When the In0.5Al0.0625Ga0.4375As–Al0.3125Ga0.6875As0.9375Sb0.0625 heterointerface, pseudomorphic on InP(001) is calculated with HSE06+SOC, the conduction band discontinuity ΔE_c (positive if higher in Al0.3125Ga0.6875As0.9375Sb0.0625) is 0.405 eV, the valence band discontinuity ΔE_v (positive if higher in In0.5Al0.0625Ga0.4375As) is -0.104 eV, the calculated band gap of In0.5Al0.0625Ga0.4375As is 0.742 eV and the calculated band gap of Al0.3125Ga0.6875As0.9375Sb0.0625 is 1.04 eV. When the BaSnO3(110)/Y3Al5O12(110) heterointerface is calculated with r2SCAN+rVV10 with HSE06 band edges, the valence band discontinuity ΔE_v (positive if higher in BaSnO3) is 0.184 eV and the conduction band discontinuity ΔE_c (positive if higher in BaSnO3) is -3.48 eV. When tetragonal MgIn2GeN4 (space group I-42m, tetragonal) is calculated with DFT-r2SCAN, the cell volume per atom is 13.6 Å^3/atom. We ran r2SCAN+rVV10 on Fm-3m Ir(111) on Pm-3m YMg(111) and found that its interfacial work of separation is 4.23 J m-2, its shortest nearest-neighbour distance across the interface is 2.72 Å and its ΔΦ (Ir relative to YMg) is 2.86 eV.